First-principles data

With RPBE, we obtain for Pb migration along the Σ5 (310)[001] symmetric tilt grain boundary in fcc Rh (remark: the same calculation in r2SCAN missed its lab check) an energy of the substitutional Pb above the most stable state of Pb there of 0.00 eV, an energy of the pair of substitutional Pb and a vacancy on Rh sites above the most stable state of Pb there of 0.51 eV and an energy of the Pb interstitial or interstitialcy above the most stable state of Pb there of 0.87 eV.